r2SCAN+rVV10 gives the potassium manganese titanium sulfide K2MnTiS4 (Fddd) a mean spins with what they induce (Mn) of 5 μB.
r²SCAN gives CaRhTeO6 (P312) a mean spins with what they induce (Rh) of 1 μB.
r2SCAN+U gives SrEuH2Br2 (P4mm) a mean spins with what they induce (Eu) of 6.99 μB.
r²SCAN gives InVO2 (C2/m) a mean spins with what they induce (V) of 1.83 μB.
r2SCAN+U predicts that the cobalt titanium vanadium oxide CoTiV4O12 (C2) has a mean spins with what they induce (Co) of 3 μB.
r²SCAN gives the lithium molybdenum oxide Li2MoO3 (C2/m) a mean spins with what they induce (Mo) of 1.31 μB.
r2SCAN+rVV10 predicts that Tl2MnGeTe4 (I-42m) has a mean spins with what they induce (Mn) of 5 μB.
r2SCAN+U predicts that LaMnTeO6 (C2/c) has a mean spins with what they induce (Mn) of 4 μB.
r2SCAN+U gives the yttrium magnesium manganese oxide Y2MgMnO6 (P2_1/c) a mean spins with what they induce (Mn) of 3 μB.
r²SCAN predicts that the silver copper platinum oxide Ag2CuPtO4 (P2/m) has a mean spins with what they induce (Cu) of 0.75 μB.
r2SCAN+U predicts that FeScTeO6 (P4_2nm) has a mean spins with what they induce (Fe) of 5 μB.
r²SCAN predicts that the Hf-Mn-Pd compound Hf4MnPd (P4/mmm) has a mean spins with what they induce (Mn) of 3.71 μB.
r²SCAN predicts that AgZn(SO4)2 (C2/m) has a mean spins with what they induce (Ag) of 1 μB.
r²SCAN predicts that the cesium actinium manganese selenide CsAcMnSe3 (Cmcm) has a mean spins with what they induce (Mn) of 4.94 μB.
r²SCAN gives Mg2FeSbO6 (P21/m) a mean spins with what they induce (Fe) of 4.87 μB.
r2SCAN+U predicts that Fr2AgCoF6 (Immm) has a mean spins with what they induce (Co) of 4 μB.
r²SCAN predicts that the manganese chromium nitride MnCrN2 (P6_3/mmc) (remark: With all its spins parallel, the crystal lies 98 meV per spin above this order in r2SCAN, which is far less than in the model. So its spins don't follow the model, and none of these values can be relied on) has a mean spins with what they induce (Mn) of 3.88 μB and a mean spins with what they induce (Cr) of 1.3 μB.
r²SCAN predicts that the lithium titanium technetium oxide Li4TiTcO6 (C2) has a mean spins with what they induce (Tc) of 3 μB.
r²SCAN predicts that the Mo-Co-Rh compound Mo2CoRh (Pmmm) has a mean spins with what they induce (Co) of 1.03 μB.
r²SCAN predicts that Sr2CoFeO6 (Cmmm) has a mean spins with what they induce (Co) of 3.12 μB and a mean spins with what they induce (Fe) of 3.77 μB.
r²SCAN predicts that Ba2MnIr3O12 (R-3m) has a mean spins with what they induce (Mn) of 2.01 μB.
r2SCAN+U+rVV10 gives the cesium lithium manganese chloride Cs2LiMnCl6 (C2/m) a mean spins with what they induce (Mn) of 4 μB.
r²SCAN gives the calcium gadolinium oxide CaGd2O4 (Fd-3m) a mean spins with what they induce (Gd) of 7 μB.
r2SCAN+U predicts that CoSeO4·H2O (C2/c) has a mean spins with what they induce (Co) of 3 μB.